With DFT-r2SCAN, we obtain for CuMg8Zn6AlTe16 in I-42m a crystallographic density Dx of 4.55 g/cm³, a decomposition energy ΔEd (compound minus competing phases) of 31 meV/atom and a cohesive energy per atom of 2.84 eV atom⁻¹. With DFT-r2SCAN, we obtain for monoclinic PbPr₃Mn₄O₁₂ in Pm a crystallographic density Dx of 7.41 g/cm³, a decomposition energy ΔEd (compound minus competing phases) of 6 meV/atom and a total DOS at the Fermi energy of 0.09 per eV per atom. With DFT-r2SCAN, we obtain for orthorhombic YTh₂GeSi₄ in Amm2 a crystallographic density Dx of 7.07 g/cm³, a decomposition energy ΔEd (compound minus competing phases) of 57 meV/atom, a cohesive energy per atom of 5.48 eV atom⁻¹ and a total DOS at the Fermi energy of 0.62 per eV per atom. Calculations on trigonal CsNbTeO₆ in P312 with DFT-r2SCAN yield a crystallographic density Dx of 4.52 g/cm³, a decomposition energy ΔEd (compound minus competing phases) of 102 meV/atom and a cohesive energy per atom of 4.92 eV atom⁻¹. With DFT-r2SCAN, we obtain for thortveitite (Sc₂Si₂O₇) a crystallographic density Dx of 3.39 g/cm³, a decomposition energy ΔEd (compound minus competing phases) of -31 meV/atom and a cohesive energy per atom of 6.83 eV atom⁻¹. Measurements on Sc2Si2O7 (C2/m) find a density of 3.39 g/cm³. Calculations on monoclinic CaBi₇Cu₇TcO₈Se₈ in Pm with DFT-r2SCAN yield a crystallographic density Dx of 8.25 g/cm³, a decomposition energy ΔEd (compound minus competing phases) of 77 meV/atom and a cohesive energy per atom of 3.77 eV atom⁻¹. Calculations on Er3ZnN in Pnma with DFT-r2SCAN yield a crystallographic density Dx of 9.56 g/cm³, a decomposition energy ΔEd (compound minus competing phases) of -23 meV/atom and a total DOS at the Fermi energy of 0.11 per eV per atom. With DFT-r2SCAN, we obtain for Hf7B10N2 in R-3m a crystallographic density Dx of 11.81 g/cm³, a decomposition energy ΔEd (compound minus competing phases) of 10 meV/atom, a cohesive energy per atom of 7.34 eV atom⁻¹ and a total DOS at the Fermi energy of 0.12 per eV per atom. Calculations on SnGe2 in Imm2 with DFT-r2SCAN yield a crystallographic density Dx of 5.47 g/cm³, a decomposition energy ΔEd (compound minus competing phases) of 38 meV/atom, a cohesive energy per atom of 3.64 eV atom⁻¹ and a total DOS at the Fermi energy of 0.01 per eV per atom. With DFT-r2SCAN, we obtain for Sc3GeN3 in P4/mmm a crystallographic density Dx of 4.59 g/cm³, a decomposition energy ΔEd (compound minus competing phases) of 256 meV/atom, a cohesive energy per atom of 5.94 eV atom⁻¹ and a total DOS at the Fermi energy of 0.10 per eV per atom. Calculations on tetragonal KSc₅Ir₄Au₂ in P4/mmm with DFT-PBEsol yield a crystallographic density Dx of 10.91 g/cm³, a decomposition energy ΔEd (compound minus competing phases) of 59 meV/atom and a total DOS at the Fermi energy of 0.28 per eV per atom. With r2SCANh, we obtain for triclinic Ba₇NiNb₁₆O₄₈ in P1 a crystallographic density Dx of 5.47 g/cm³. With DFT-r2SCAN, we obtain for CaY2HfTe6 in C2/m a crystallographic density Dx of 5.60 g/cm³, a decomposition energy ΔEd (compound minus competing phases) of 40 meV/atom and a cohesive energy per atom of 4.52 eV atom⁻¹. With DFT-PBEsol, we obtain for orthorhombic Rb₂Nb₄₀Sb₁₁Te₄I₂ in Imm2 a crystallographic density Dx of 7.93 g/cm³, a decomposition energy ΔEd (compound minus competing phases) of 41 meV/atom and a total DOS at the Fermi energy of 0.43 per eV per atom. With DFT (LDA), we obtain for tetragonal Hf₁₈Si₁₉ in P4̄m2 a crystallographic density Dx of 10.29 g/cm³, a decomposition energy ΔEd (compound minus competing phases) of 44 meV/atom and a total DOS at the Fermi energy of 0.23 per eV per atom. Calculations on monoclinic Ba₈Cu₄(BO₄)(AsO₄)₆(ClO₄) in Pm with r2SCAN+U yield a crystallographic density Dx of 4.44 g/cm³.